Hf0.5Zr0.5O2:La (Pca2₁, 12.5% cation-site substitution, 3.12% of O sites vacant for charge balance), clamped to the polar phase's (001) plane at -2% biaxial strain, in its own lowest orientation, one quasi-random Hf14Zr14La4O62 cell | HSE06 on r²SCAN+rVV10 geometries (remark: not checked against measurements) | energy relative to the monoclinic film -16.6 meV per formula unit